crystal	symmetry	system	functional	remark	result
orthorhombic MgGeN2	-	Mg vacancy migration, ion charge: 2, path: the easiest	HSE06 on a learned potential's paths	-	migration barrier 0.87 eV
hafnon (HfSiO4)	-	P incorporated on the Si sublattice, at the defect's most favorable μ limit	r2SCAN with HSE06 band edges	further charges may be stable	energy of formation for net charge +1 with the electron chemical potential at the VBM -3.89 eV; energy of formation for net charge -1 with the electron chemical potential at the VBM 7.35 eV
B4 ZnO	-	Zn vacancy	DFT-HSE06	shallow levels aren't counted	upper limit of the stable charge-state range 1 e; lower limit of the stable charge-state range -2 e
SrP3	C2/m	-	r2SCAN with HSE06 band edges	-	p-type pinning level above the valence band edge -0.39 eV; n-type doping limit (E_CBM − EF) -0.30 eV
Sr3Sc2O6	I4/mmm	Sc on Sr's site, site 2a at 0 0 0	r2SCAN with HSE06 band edges	further charges may be stable	unpaired electron count at charge +1 0.00; unpaired electron count at charge 0 1
LaSb3O9	#63	self-trapped hole	DFT-r2SCAN	-	EST 0.43 eV; level position above the VBM 1.56 eV; lattice distortion energy 1.13 eV; hopping barrier 0.18 eV
Ba5SrO6	#12	Cl incorporated on the O sublattice, 8j, frac. coords. 0.24 0.34 0.74	r2SCAN with HSE06 band edges	-	(0/1+) defect level above the top of the valence band 3.48 eV; (0/1+) defect level below the bottom of the conduction band 0.00 eV
Ca2Pt3O8	#166	(20-25) facet, outermost layer Ca, subsurface O	DFT-r2SCAN	-	E_surf 1.49 J/m^2